DFT results

Compound & Symmetry & Theory & Computed smallest direct gap [eV] \\
\hline
HfS2 & P21/c & HSE06@PBE & 2.102 \\